Computed values

Mg$_{3}$In$_{28}$CrN$_{32}$ (No. 156)
functional: r2SCAN meta-GGA
bulk modulus K: 135 GPa